Computed values

transition-state theory on rev-vdW-DF2//r2SCAN+rVV10 gives the reaction [C2H5O]* + Ru(EtCp)(dmpd) → dmpd* + [C2H5O]Ru(EtCp) (Ru(EtCp)(dmpd) = (2,4-dimethylpentadienyl)(ethylcyclopentadienyl)ruthenium) at a full inhibitor layer of ethanol (bound by EtOH → C2H5O* + ½ H2; 5.7 per nm²), less one molecule per cell, on bare Ru(0001) (1.57 nm² cell, gas at 10 Pa) (remark: not checked against measurements; from a constrained structure, not a true saddle; the separated products may be too high; with estimated vibrations) a log10 of the site-normalized net reaction rate in s⁻¹ at 150 °C, with competing channels neglected of -35.9, a log10 of the site-normalized net reaction rate in s⁻¹ at 250 °C, with competing channels neglected of -29.3 and a log10 of the site-normalized net reaction rate in s⁻¹ at 350 °C, with competing channels neglected of -24.7.
transition-state theory on ωB97M-V//r2SCAN+rVV10 gives the reaction [C6H6N]H* + Ru(EtCp)2 → [C6H6N]Ru(EtCp)* + EtCpH (Ru(EtCp)2 = bis(ethylcyclopentadienyl)ruthenium) at a full inhibitor layer of aniline (bound by aniline → aniline*; 3.3 per nm²), less one molecule per cell, on amorphous HfO2 with 6.7 × 10¹⁴ F atoms/cm² (1.19 nm² cell, gas at 10 Pa) (remark: not checked against measurements; an unconfirmed saddle; one patch of a glass that a learned potential made; other bonds change too; the slab has a lower form; with estimated vibrations) a kB T² d ln k/dT for the reaction from the adsorbed state at 250 °C of 3.56 eV, a log10 of the first-order rate constant for reaction of the adsorbed species, in s⁻¹, at 250 °C of -21.0, a log10 of the reverse rate constant in s⁻¹ at 250 °C of 2.1 and a log10 of the reactive sticking coefficient at 250 °C of -28.5.
transition-state theory on r2SCAN+rVV10 gives the reaction Mo(cht)(CO)2* + H2 → Mo(cht)(CO)(H2)* + CO on Cu2O(100) with 5.6 bridging OH per nm² (a model of copper's native oxide), carrying the product of Mo(cht)(CO)3 → Mo(cht)(CO)2* + CO (1.43 nm² cell, gas at 10 Pa) (remark: not checked against measurements; an unconfirmed saddle; the adsorbed and transition states count from slightly different forms of the surface; with estimated vibrations) a log10 of the site-normalized net reaction rate in s⁻¹ at 150 °C, with competing channels neglected of -11.3, a log10 of the site-normalized net reaction rate in s⁻¹ at 250 °C, with competing channels neglected of -8.1, a log10 of the site-normalized net reaction rate in s⁻¹ at 350 °C, with competing channels neglected of -5.9 and a log10 of the site-normalized net reaction rate in s⁻¹ at 450 °C, with competing channels neglected of -4.4.
transition-state theory on optB88-vdW//r2SCAN+rVV10 predicts that the reaction C4H12NSi* → CH3* + C3H9NSi* at a full inhibitor layer of bis(dimethylamino)dimethylsilane (bound by SiMe2(NMe2)2 → SiC4H12N* + C2H6N*; 1.3 per nm²) on clean W(110) (1.48 nm² cell) (remark: r2SCAN+rVV10 missed its lab check on layers' densities and losses; the products may lie far above their lowest places; with estimated vibrations) has a log10 of the reverse rate constant in s⁻¹ at 250 °C of 10.5.
transition-state theory on r2SCAN+rVV10 predicts that the reaction RuCp2 → Ru(C5H5)* + C5H5* (RuCp2 = bis(cyclopentadienyl)ruthenium) on Mo(110), with half a layer of O in threefold hollows (2×1) (1.12 nm² cell, gas at 10 Pa) (remark: this method missed its lab check on sticking probabilities; a higher saddle may lie on the way; with estimated vibrations) has a log10 of the forward prefactor in s⁻¹ at 250 °C, with the adsorbed state as the initial state of 12.4 and a log10 of the first-order rate constant for reaction of the adsorbed species, in s⁻¹, at 250 °C of 1.9.
optB88-vdW//r2SCAN+rVV10 gives the reaction O-H* + MoOCl4 → O-MoOCl3* + HCl on amorphous InGaZnO4 with 6.9 OH/nm² (1.16 nm² cell) (remark: not checked against measurements; one patch of a glass that a learned potential made; other bonds change too; the slab has a lower form) a reaction energy from the separated reactants to the separated products of -1.39 eV.
optB88-vdW//r2SCAN+rVV10 predicts that the reaction Ru(tmm)(CO)3 → Ru(tmm)(CO)2* + CO (Ru(tmm)(CO)3 = tricarbonyl(trimethylenemethane)ruthenium) at a full inhibitor layer of pinacolborane (bound by HBpin + H* → BC6H12O2* + H2; 1.7 per nm²), less one molecule per cell, on amorphous Si3N4, surface groups: 4.3 NH2/nm² + 4.3 NH/nm² (1.16 nm² cell) (remark: not checked against measurements; its edge-sharing tetrahedra may be unusually reactive; one patch of a glass that a learned potential made; the slab has a lower form) has a reaction energy from the separated reactants to the adsorbed products of -0.26 eV and a reaction energy from the separated reactants to the separated products of 0.16 eV.
rev-vdW-DF2//r2SCAN+rVV10 gives the reaction [C6H6O3P]* + Ru(tmm)(CO)3 → [C6H6O3P]Ru(tmm)(CO)2* + CO (Ru(tmm)(CO)3 = tricarbonyl(trimethylenemethane)ruthenium) at a full inhibitor layer of phenylphosphonic acid (bound by PhPO3H2 + OH* → PC6H6O3* + H2O; 3.4 per nm²), less one molecule per cell, on amorphous SiO2 with 4.1 OH/nm² (1.45 nm² cell) (remark: not checked against measurements; an unconfirmed saddle; one patch of a glass that a learned potential made; the slab has a lower form) a TS energy relative to separated reactants of 1.02 eV and a reaction barrier from the adsorbed state of 1.76 eV.
rev-vdW-DF2//r2SCAN+rVV10 predicts that the reaction Ru(EtCp)* + H2 → RuH* + EtCpH on hydroxylated monoclinic ZrO2(-111), with 4.5 bridging OH per nm², carrying the product of O-H* + Ru(EtCp)(NC4H4) → O-Ru(EtCp)* + pyrrole (1.33 nm² cell) (remark: not checked against measurements; the precursor's own reaction is doubtful) has a reaction energy from the separated reactants to the separated products of 3.04 eV.
transition-state theory on HSE06-D3(BJ)//r2SCAN+rVV10 gives the reaction O-H* + Ru(EtCp)2 → O-Ru(EtCp)* + EtCpH (Ru(EtCp)2 = bis(ethylcyclopentadienyl)ruthenium) at a full inhibitor layer of (dimethylamino)trimethylsilane (bound by SiMe3(NMe2) + H* → SiC3H9* + C2H7N; 2.7 per nm²), less one molecule per cell, on amorphous MoO3 with an OH density of 4.1 nm⁻², as a model of native Mo oxide (1.46 nm² cell, gas at 10 Pa) (remark: not checked against measurements; one patch of a glass that a learned potential made; with estimated vibrations) an Arrhenius activation energy of the gaseous product's desorption step, 250 °C of 1.25 eV and a log10(k_des/s⁻¹) of the gaseous product at 250 °C of 6.6.
r2SCAN+rVV10 predicts that the reaction [C8H20NSi]* + Ru(EtCp)2 → EtCp* + [C8H20NSi]Ru(EtCp)* (Ru(EtCp)2 = bis(ethylcyclopentadienyl)ruthenium) at a full inhibitor layer of butyl(dimethylamino)dimethylsilane (bound by SiMe2(nBu)(NMe2) → SiC8H20N* + ½ H2; 1.3 per nm²) on clean Cu(111) (1.48 nm² cell) (remark: not checked against measurements; an unconfirmed saddle) has a TS energy relative to separated reactants of 1.96 eV and a reaction barrier from the adsorbed state of 2.86 eV.
transition-state theory on r2SCAN+rVV10 predicts that the reaction O-[C6H11]* + MoO2Cl2 → O-MoOCl2(O[C6H11])* at a full inhibitor layer of 3-hexyne (bound by hexyne + H* → C6H11*; 2.8 per nm²) on OH-covered wurtzite CoO(0001) (5.7 bridging OH/nm²) as a model for the native oxide on Co (1.40 nm² cell, gas at 10 Pa) (remark: not checked against measurements; an unconfirmed saddle; its electronic state is in doubt; the product can fall back, so it assumes a further step that takes 1 s; with estimated vibrations) has a log10 of the site-normalized net reaction rate in s⁻¹ at 250 °C, with competing channels neglected of -9.5, a log10 of the site-normalized net reaction rate in s⁻¹ at 400 °C, with competing channels neglected of -10.3 and a log10 of the site-normalized net reaction rate in s⁻¹ at 550 °C, with competing channels neglected of -10.8.